{"compound": "reaction Mo(CH2CHCH2)Cp(CO)2* → Mo(CH2CHCH2)Cp(CO)* + CO* on Mo(110) precovered with 1.7 (Cp) per nm²", "system": "lateral cell area: 1.75 nm²", "method": "harmonic transition-state theory on RPBE//rev-vdW-DF2", "remark": "an adsorbed state may be short-lived; may be too fast, as any rise to the separated fragments isn't counted", "log10 k_fwd (s⁻¹) at 200 °C": 7.6, "log10 k_fwd (s⁻¹) at 300 °C": 8.5, "log10 k_fwd (s⁻¹) at 400 °C": 9.1}
{"compound": "N2H4* → NH2NH* + H* on Rh(111) precovered with 6.0 Cl/nm²", "system": "lateral cell area: 1.01 nm²", "method": "harmonic transition-state theory on RPBE//rev-vdW-DF2", "log10 k_fwd (s⁻¹) at 200 °C": 2.4, "log10 k_fwd (s⁻¹) at 300 °C": 4.4, "log10 k_fwd (s⁻¹) at 400 °C": 5.8, "log10 of the site-normalized backward rate constant in s⁻¹ at unit coverages, 300 °C": 6.2}